{"formula": "Mo₂RuNi", "sg": "Cmmm, orthorhombic", "xc": "OFR2", "volume [A^3/atom]": 14}
{"formula": "BaPbGe₂O₆", "sg": "Fm-3m, cubic", "xc": "HLE17", "calculated VBM–CBM gap [eV]": 0.0}
{"formula": "ordered Hg₀.₂₅Cd₀.₇₅S", "sg": "R3m, rhombohedral", "xc": "DFT-PBEsol", "E_f [eV atom⁻¹]": -0.5}
{"formula": "YAu₄Sn", "sg": "P6/mmm, hexagonal", "xc": "DFT-r2SCAN", "E_f [eV atom⁻¹]": -0.5}
{"formula": "BaCuAs₂", "sg": "Cmcm, orthorhombic", "xc": "TPSS", "electronic DOS in a window of about ±0.2 eV centered on the Fermi energy [states/eV per atom]": 0.326}
{"formula": "Ti₃WPd₂", "sg": "Cmmm, orthorhombic", "xc": "WC", "calculated VBM–CBM gap [eV]": 0.0}
{"formula": "ZrPtZn", "sg": "Cmcm, orthorhombic", "xc": "vdW-DF2", "E_f [eV atom⁻¹]": -0.9}
{"formula": "chalcopyrite ZnSnAs₂", "sg": "I-42d, tetragonal", "xc": "r²SCAN+D3(BJ)+SOC", "E_f [eV atom⁻¹]": -0.2, "expt.": "formation enthalpy = -58.6 kJ/mol, or -0.152 eV/atom"}
{"formula": "LaSn2", "sg": "P-3m1", "case": "on the lattice of SrSn2", "xc": "SG4", "calculated VBM–CBM gap [eV]": 0.0}
{"formula": "K3Tl2InO6", "sg": "C2/m", "xc": "DFT-PBEsol", "minimum optical phonon frequency ω_min at the Γ point (imaginary modes negative) [cm-1]": 76.49}
{"formula": "ordered AgGa₀.₅In₀.₅S₂", "sg": "I-4, tetragonal", "xc": "DFT-PBEsol", "Hill-averaged shear modulus GH [GPa]": 18.65, "Hill-averaged Young's modulus [GPa]": 51.24, "second-order elastic constant C11 [GPa]": 84.02, "second-order elastic constant C12 [GPa]": 60.82, "second-order elastic constant C13 [GPa]": 59.67}
{"formula": "ordered Cd₀.₅Zn₀.₅Se", "sg": "P-4m2, tetragonal", "case": "-1% (001) biaxial strain", "xc": "DFT-r2SCAN", "volume [A^3/atom]": 25}
{"formula": "ordered Si₀.₅Ge₀.₅", "sg": "Pmma, orthorhombic", "case": "under 1 GPa", "xc": "PBEsol+SOC", "calculated VBM–CBM gap [eV]": 0.2, "expt.": "Si0.5Ge0.5 (alloy, amorphous): optical gap = 1.43 eV (film, hydrogenated a-Si,Ge:H, about 50 at.% Ge, magnetron sputtered, Tauc plot)"}
{"formula": "ordered Al₀.₂In₀.₈P₀.₈Sb₀.₂", "sg": "P1, triclinic", "xc": "HISS", "bulk modulus [GPa]": 73}
{"formula": "Cu₃AlS₄", "sg": "I-42m, tetragonal", "case": "+0.75% uniaxial deformation along [001]", "xc": "HISS", "calculated VBM–CBM gap [eV]": 0.0}
{"formula": "CdHgSeTe", "sg": "R3m", "xc": "HSE12", "volume [A^3/atom]": 32}